Computed values

We ran r2SCAN meta-GGA on LaMgZnAl in #216 and found that its states at the Fermi level per eV per atom of its element (La 5d) is 0.35, its states at the Fermi level per eV per atom of its element (La 4f) is 0.15, its states at the Fermi level per eV per atom of its element (Zn 3d) is 0.005 and its states at the Fermi level per eV per atom of its element (Al 3p) is 0.25. When YbAu3Ga7 in R-3c is calculated with r2SCAN meta-GGA, the states at the Fermi level per eV per atom of its element (Yb 5d) is 0.48, the states at the Fermi level per eV per atom of its element (Yb 4f) is 1.53, the states at the Fermi level per eV per atom of its element (Au 5d) is 0.074, the states at the Fermi level per eV per atom of its element (Ga 4s) is 0.063 and the states at the Fermi level per eV per atom of its element (Ga 4p) is 0.31. When CePdGa in #62 is calculated with r2SCAN meta-GGA, the states at the Fermi level per eV per atom of its element (Ce 5d) is 0.51, the states at the Fermi level per eV per atom of its element (Ce 4f) is 0.76, the states at the Fermi level per eV per atom of its element (Pd 4d) is 0.11, the states at the Fermi level per eV per atom of its element (Ga 4s) is 0.036 and the states at the Fermi level per eV per atom of its element (Ga 4p) is 0.43. When Y8SiTe3S3 in R-3m is calculated with r2SCAN+rVV10, the states at the Fermi level per eV per atom of its element (Y 4d) is 0.63, the states at the Fermi level per eV per atom of its element (Si 3p) is 0.078, the states at the Fermi level per eV per atom of its element (Te 5s) is 0.005, the states at the Fermi level per eV per atom of its element (Te 5p) is 0.082 and the states at the Fermi level per eV per atom of its element (S 3p) is 0.046.